DFT results

Formula  Case  Method  Remark  Charge state with the lowest formation energy at every Fermi level in the GaN gap [e]
O vacancy with added F near the Al₂SiO₅/GaN(0001) interface  1.1 Å into the amorphous Al2SiO5 from interface 2, the N face, (000-1), of GaN against Al2SiO5  HSE06 hybrid DFT  one site in one model; shallow levels aren't counted  1
N vacancy with added 2 F near the interface of pseudomorphic Al0.25Ga0.75N on GaN(0001)  1.0 Å into the Al0.25Ga0.75N from interface 1, the Ga face, (0001), of GaN against Al0.25Ga0.75N  r2SCAN meta-GGA  one site in one model; shallow levels aren't counted  1
V_N–O pair near the Si₃N₄/GaN heterointerface on the polar faces  6.0 Å into the GaN from interface 2, the N face, (000-1), of GaN against Si3N4  r2SCAN meta-GGA  one site in one model; shallow levels aren't counted  1